DFT results

| Formula | Space group | Case | Theory | Remark | Result |
|---|---|---|---|---|---|
| Cu2Sn3 | P63/mmc | (0001) surface, 18.8 Å film | HSE06 | doubtful: it includes the strain energy of another functional's geometry | specific surface energy 0.62 J/m2 |
| AgAuCl4 | C2/c | - | rVV10 | - | me* 1.14 m_e |